clean (-111) face of HfO2 in the monoclinic phase, N atom (bonded to 3 C, and to Hf of the surface) of intact adsorbed NMe3, coverage 0.76 per nm² by PBEsol ΔSCF on r2SCAN+rVV10 geometries (remark: its lab check passed, but had no case like this) => binding energy E_b of the nitrogen 1s level with respect to the vacuum level of the surface without adsorbates (calibrated to one measured line) 405.64 eV
amorphous Si3N4 terminated with 4.3 F and 4.3 NH per nm², surface N atom (bonded to H and 2 Si, and to W of the adsorbate; 0.7 Å below the adsorbate-free surface's top heavy atom) beside intact adsorbed WF6, coverage 0.86 per nm² by HSE06 ΔSCF on r2SCAN+rVV10 geometries (remark: its lab check passed, but had no case like this; one small patch, and a learned potential made the glass; the surface is metastable, as it has a lower form; at best metastable, as a reacted form is lower) => binding energy E_b of the nitrogen 1s level with respect to the vacuum level of the surface without adsorbates (calibrated to one measured line) 403.86 eV, binding energy offset of the nitrogen 1s photoemission peak from the substrate's own peak 0.95 eV